Computed values

| compound | symmetry | case | method | remark | bulk modulus B0 [GPa] |
|---|---|---|---|---|---|
| hexagonal ScV2B6 | #191 | - | PBEsol | - | 261 |
| triclinic MnGe2O5 | #2 | - | MACE-MPA-0 (machine-learned potential) | not the ground state | 122 |
| tetragonal Lu2Pt2In | #127 | at the lattice parameters of Y2Pt2In | r2SCAN | - | 91 |
| tetragonal MnPd9Au2 | #123 | - | PET-OMat-S (machine-learned potential) | - | 150 |